First-principles data

C2H10Li2N2O8S2 (C2/c), holes by HSE06+SOC (remark: The holes are so heavy that they may hop rather than move in bands, which the calculation assumes) → peak τ-scaled power factor σS²/τ at 300 K 5.4 ×10¹⁰ W/(m K² s), peak τ-scaled power factor σS²/τ at 600 K 6.4 ×10¹⁰ W/(m K² s), peak τ-scaled power factor σS²/τ at 900 K 6.4 ×10¹⁰ W/(m K² s)
cubic potassium hydride (Fm-3m), mobile electrons by r²SCAN+SOC → peak τ-scaled power factor σS²/τ at 300 K 13 ×10¹⁰ W/(m K² s), peak τ-scaled power factor σS²/τ at 600 K 37 ×10¹⁰ W/(m K² s), peak τ-scaled power factor σS²/τ at 900 K 67 ×10¹⁰ W/(m K² s)